DFT results

Compound, Symmetry, Case, Method, Remark, Result
indium gallium zinc oxide (InGaZnO₄), P2/m, "defect pair of an O vacancy defect and an In vacancy defect (Vac_O–Vac_In), Ga and Zn ordered in rows, charge 0, spin 1/2, on the In site with 6 O at a mean 2.19 Å and the O site with 3 In and 1 Zn at a mean 2.12 Å, about Cs symmetry, nucleus: Ga with 5 O at 1.87 to 2.16 Å, 3.71 Å from the atom with the most spin, mean of 2 alike", HSE06, -, ⁶⁹Ga nuclear quadrupole coupling eQV_zz/h 9.29 MHz; nuclear quadrupole coupling asymmetry η 0.45; Voronoi atomic spin population ρ -0.001 electrons
Ta₅Ga₃ intermetallic, I4/mcm, r2SCAN-relaxed structure, HSE06 + Boltzmann transport with a constant relaxation time, the same calculation in r2SCAN missed its lab check on Hall coefficients for a constant mean free path; so anisotropic that a polycrystal's value can lie far from the mean, "ordinary RH at 295 K (H ∥ a, low-field limit, negative if electron-like) 9.05 ×10⁻¹⁰ m³/C; weak-field ordinary Hall constant at 295 K for a c-axis field (positive if hole-like) 10.3 ×10⁻¹⁰ m³/C; ordinary RH at 295 K (low-field limit, directional average, negative if electron-like) 9.47 ×10⁻¹⁰ m³/C"
homogeneous gas reaction of WOCl₄ with CO yielding WCl₄ and CO₂ by transfer of an oxygen atom, -, -, ωB97X-D3(BJ), -, W Hirshfeld charge (first product) 0.48 e; interatomic distance R(C-O) of the newly created bond in the second product 1.16 Å; second-product Mayer bond order for the newly created C–O bond 2.11; Hirshfeld charge at the C center of the second product 0.35 e
O diffusion along the (101̄2)[12̄10] symmetric tilt grain boundary in hcp Ru, -, -, r²SCAN, this method missed its lab check, "Q ∥ [12̄10] (incl. any defect formation) 0.85 eV; Q ∥ [101̄1̄] (incl. any defect formation) 2.39 eV; activation energy in the easiest direction minus the bulk value -0.28 eV; minimum Qgb plus segregation energy, relative to lattice diffusion -1.55 eV"
bare Au(111), -, "ordered monolayer of the thiol C2H6S (R-SH → RS* + ½ H2, R = ethyl), 4.58 molecules per nm², 1 per cell", r2SCAN+rVV10 on rev-vdW-DF2 geometries, this kind of calculation missed its lab check; without the metal adatoms that real thiolates bind; such changes were mostly too negative; without the herringbone reconstruction, WF shift vs. uncoated substrate -1.40 eV
O_3≡Si• defect near the SiO₂/Si(110) interface (model 2), -, "3.5 Å into the a-SiO₂ layer from interface 1, EF at EV(Si), reference: H₂ molecules", HSE06, one site in one model; not checked against measurements, "E_f from the H-passivated site, q = 0 1.84 eV; E_f from the H-passivated site, q = -1 3.82 eV"
Si–Si bond oxidation by H₂O₂ in water at a SiH(OH)-Si edge site of the H-capped Si10 cage cluster modeling Si(100), -, "with 3 extra water molecules treated explicitly, 1 mol L⁻¹ etchant, oxidation via a multistep mechanism", LC-ωPBE-D3(BJ)/SMD//B3LYP-D4, "this method missed its lab check; in ωB97M-V/SMD it lies below a neighboring minimum, so is no barrier from that side", G(TS1) − G(separated reactants) for Si–O bond formation with H transfer at 25 °C 72.7 kJ/mol
gas-phase DI channel e⁻ + TaI₄ → 2e⁻ + TaI₃⁺ + I, -, -, r2SCAN-D4//ωB97X-D3(BJ), "not checked against measurements; includes a large, rough spin-orbit shift", reaction threshold energy from thermochemistry at 0 K 10.07 eV
(2×1)-reconstructed Si(001) slab with the remaining surface sites capped by Cl atoms, -, "reaction Ge2H6(g) → Ge2H5* + H* (dissociative adsorption) at the two atoms of one dimer (bare Si and bare Si), 2.36 nm² surface cell", r2SCAN+rVV10, -, TS bond length of the new Ge-Si bond 3.07 Å; TS bond length of the new H-Si bond 1.57 Å; saddle-point distance R(Ge···H) of the bond broken in the reaction 1.92 Å; lower limit on νi of the TS imaginary mode 207 1/cm
dissociation of gas-phase MoF₆⁺ into MoF₅⁺ and F, -, -, ωB97M-V//ωB97X-D3(BJ), not checked against measurements, ΔE_diss(0 K) 0.25 eV
a 5-atom Ir cluster on β-Si3N4(10-10) with 4.5 NH2 and 4.5 NH per nm², -, unreacted with the surface, PBEsol, the same calculation in r2SCAN+rVV10 missed its lab check; may include a change of the surface itself; rests on an intact structure that is metastable against reacting with the surface; the flat form isn't level, energy of the heaped or upright form less the flat-lying form -0.74 eV
B in place of one Zr atom 1.1 Å below the Si-terminated ZrSi2(021) surface, -, "axes c < a < b, B relaxes off the site", RPBE on rescaled rev-vdW-DF2 geometries, "the same calculation in rev-vdW-DF2 missed its lab check on pure metals; metastable, as a structure with a displaced host atom lies over 1 eV lower", "substitutional impurity formation energy (μ_B set by gaseous BH₃ minus 3/2 H₂, μ_Zr by bulk solid Zr) 3.58 eV"
surface reaction SiHCl₃* → SiCl₃* + H* on the Si-terminated MnP-type RhSi(011) surface (axes b < a < c), -, -, rev-vdW-DF2, this method missed its lab check, barrier height from the adsorbed reactant to the transition state 0.04 eV; transition-state energy relative to the gas-phase reactant -0.46 eV
the reaction Ti(CH3CH(CH3)O)4* → Ti(CH3CH(CH3)O)3(CH3C(CH3)O)* + H* on Al-terminated Al3Ti(110) precovered with 5.9 CH3 per nm², -, 1.87 nm² cell, harmonic transition-state theory on rev-vdW-DF2, "this method missed its lab check on clean surfaces' barriers; an adsorbed state may be short-lived; the barrier may be too low, as DFT didn't follow the whole path; may be too fast, as any rise to the separated fragments isn't counted", log10 of the forward rate constant in s⁻¹ at 200 °C -9.1; log10 of the forward rate constant in s⁻¹ at 300 °C -6.2; log10 of the forward rate constant in s⁻¹ at 400 °C -4.2
Ge in place of Al at the 180° domain wall on (11-20) in wurtzite AlN, -, "the armchair inversion boundary, charge +1, one defect per 107 Å² of wall, wall moving held flat", r2SCAN on r2SCAN+rVV10 geometries, not checked against measurements, Eb of the pristine domain wall (same wall area) 2.048 eV
pristine (001) facet of C54-type TiSi₂, -, "C atom (bonded to 3 H and N; one of 8 alike) of intact adsorbed Hf(NMe2)4, adsorbate coverage of 0.64 per nm²", PBEsol ΔSCF on r2SCAN+rVV10 geometries, "not checked against measurements; the thin slab distorts; the surface is metastable, as it has a lower form", C 1s core-electron binding energy shift (ΔCEBE) from C attached to 3 H and one N in an isolated Hf(NMe2)4 molecule after adding the work function of the surface without adsorbate -1.49 eV
adsorbate-free Ir(111), -, "S atom (in OS; bonded to O, and to 2 Ir of the surface) of reacted SOCl2 (split into OS (on Ir) and 2 × Cl (on Ir)), adsorbate coverage of 0.98 per nm²", PBEsol ΔSCF on r2SCAN+rVV10 geometries, other products may be lower, binding energy Eb of the sulfur 2p3/2 level with respect to the Fermi energy after calibration to one experimental line 163.46 eV
Mo(110) with a (2×1) array of threefold-coordinated O adatoms at a coverage of 0.5 ML, -, "reaction Hf(NMe2)4 → Hf(NMe2)3* + NMe2* (Hf(NMe2)4 = tetrakis(dimethylamido)hafnium), 1.12 nm² periodic slab, gas held at 10 Pa", transition-state theory on optB88-vdW//r2SCAN+rVV10, "r2SCAN+rVV10 missed its lab check on sticking probabilities; from a constrained structure, not a true saddle; the adsorbed molecule has a nearly broken bond; with estimated vibrations", "log10(r_net / s⁻¹) per site at 150 °C, competing reactions neglected -25.1; log10(r_net / s⁻¹) per site at 250 °C, competing reactions neglected -17.9; log10(r_net / s⁻¹) per site at 350 °C, competing reactions neglected -13.0; log10(r_net / s⁻¹) per site at 450 °C, competing reactions neglected -9.6"
ZnEt2 adsorbed on bare wurtzite ZnO(10-10), -, "coverage 0.54 per nm², reacted: split into ZnC2H5 (on O) and C2H5 (on Zn), 1 Zn-C bond opened", HSE06-D3//r2SCAN+rVV10, not checked against measurements; other products may be lower, reactive adsorption energy relative to the gas-phase molecule (negative = exothermic) -1.77 eV
a parallel bilayer of SnS2 on HfS2 sliding from AbC AbC to AbC BcA stacking, -, "sites lettered from the bottom, anions in capitals, strained to a common lattice", LDA, not checked against measurements, peak interlayer shear stress (out of AbC AbC stacking) 479 MPa
"initially bare amorphous Al2O3, after replacing 0.9 O per nm² by 2 Cl each", -, "reaction O(surface) + 2 HCl(g) → 2 Cl(surface) + H2O(g), 1.11 nm² cell", RPBE//r2SCAN+rVV10, "not checked against measurements; a rebuilt layer, which a real surface needn't reach; one patch of a glass that a learned potential made", "integral reaction energy at this coverage, averaged from zero coverage -1.72 eV"
Si-Si bond cleavage in Si(SiH₃)₂(OH)-SiH₃ (a cluster model of silicon) by HF₂⁻ in aqueous solution, -, "1 further explicit water, etchant at 1 mol/L, associative path", B3LYP-D4/C-PCM, "this method missed its lab check; rough, as its top isn't a saddle; with so few waters the separated reactants lie too high, so the etchant seems too reactive", ΔG(lower → upper point) at T = 25 °C using the barrier-determining pair from ωB97M-V 94.2 kJ/mol
N2O adsorbed on α-quartz SiO2(0001) with 9.7 geminal silanols per nm², -, "coverage 0.70 per nm², intact", rev-vdW-DF2//r2SCAN+rVV10, the same calculation in r2SCAN+rVV10 missed its lab check, adsorbate binding energy Eb (more negative = stronger binding) -0.17 eV
Σ59 (7-13)[11-2] symmetric tilt grain boundary in bcc W, -, -, r²SCAN, this method missed its lab check, excess energy of the grain boundary per unit area 3.042 J m⁻²; grain boundary expansion (excess volume per unit area) 0.36 Å
gas-phase dissociation AsH2Et → AsH2 + C2H5, -, -, r2SCAN-D4//ωB97X-D3(BJ), not checked against measurements, bond cleavage energy at 0 K 2.33 eV
gas-phase dissociative electron attachment e⁻ + SeMeCl → SeMe⁻ + Cl, -, -, PBE0-D3(BJ)//ωB97X-D3(BJ), not checked against measurements, reaction threshold energy from thermochemistry at 0 K 1.02 eV
Si₀.₅Ge₀.₅(100)-(2×1) with the dangling bond of every dimer atom saturated by one H, -, "O atom (bonded to 2 Si of the surface) of reacted MoO2Cl2 (split into Cl2HMoO (with H from the slab, on Ge) and O (on Si)), adsorbate coverage of 0.82 per nm²", PBEsol ΔSCF on r2SCAN+rVV10 geometries, not checked against measurements; one random arrangement of the alloy; other products may be lower, chemical shift ΔEb of the oxygen 1s binding energy relative to oxygen bonded to molybdenum in MoO₂Cl₂ vapour -2.68 eV
"freestanding corundum-type Ga₂O₃ (α phase, R3̄c) nanosheet with (112̄0) faces and a thickness of 5 cation layers", -, "indices based on a 5.0 × 5.0 × 13.4 Å unit cell, bare surfaces", r2SCAN+rVV10, not checked against measurements, average bond length d_avg of surface O coordinated to 2 metal atoms 1.81 Å; average Bader charge on surface O atoms bonded to 2 cations -1.23 e; average bond length d_avg of surface O coordinated to 3 metal atoms 1.96 Å; average Bader charge on surface O atoms bonded to 3 cations -1.26 e; average bond length d_avg of surface O coordinated to 4 metal atoms 2.04 Å; average Bader charge on surface O atoms bonded to 4 cations -1.30 e
"In-Ga-Zn oxide (amorphous, 3:1:1 metal atomic ratio)", -, "O atom (bonded to 4 In; 2.86 Å from the defect) at an O vacancy holding one H (charge +1; as H on metal; the missing O was bonded to 3 In and 1 Ga; nearest metals Ga at 1.7 Å, In at 2.3 Å, In at 2.6 Å, In at 2.7 Å and In at 3.3 Å)", HSE06 on r2SCAN geometries, such values missed their lab check; a learned potential made the glass, C_Q (e²qQ/h) of ¹⁷O 1.96 MHz
bixbyite In₂O₃, -, "Au at the In position (Au_In), charge 0, on the In site with 6 O at 2.13 to 2.23 Å, atom: O with 1 Au at 1.99 Å and 3 In at 2.22 to 2.25 Å, 2.0 Å from the defect", HSE06 ΔSCF on r2SCAN geometries, such values missed their lab check, O 1s core-level binding energy shift from the defect-free crystal 0.64 eV
diamond (C), -, "Hg substitutional (Hg_C), net spin moment: 1 μB for charge -1, 0 μB for charge -2", HISS, such values missed their lab check, "vertical emission energy for radiative electron capture at charge state -1 1.75 eV; vertical optical ionization energy, electron to the conduction band, initial charge state -2 2.00 eV; vertical emission energy for radiative hole capture at charge state -2 4.02 eV; vertical valence-band-to-defect transition energy, initial charge -1 4.27 eV"
an O vacancy near the interface of SiO2 on Si3N4, -, "4.1 Å into the amorphous SiO2 from interface 2, at a site bonded to 2 Si", HSE06, one site in one model, "net spin moment, q = -2 0.00 Bohr magnetons; d(Si–Si), shortest across the vacancy in the -2 charge state 4.47 Å"